{"compound": "LiV2Mo2O8(AsO4)", "space_group": "P21/c", "method": "r2SCAN+rVV10", "cell volume per atom [Å^3/atom]": 14.0}